Computed values

Compound	Space group	Method	Calculated lowest direct bandgap including spin-orbit interaction [eV]
Ti2Ir2BiSb	No. 6	r2SCAN	0.92
NaTlWS4	No. 11	r2SCAN+rVV10	2.09
Li2Pt3S4	P21/c	r2SCAN	1.18
CoIrSb6	No. 12	r2SCAN	0.11
Ra2PaF11	No. 72	r2SCAN	2.35
K2ZnPo2	No. 72	r2SCAN+rVV10	1.10
Rb2LaBiTe4	No. 10	r2SCAN+rVV10	1.30
CsTl2PaI8	No. 10	r2SCAN+rVV10	0.71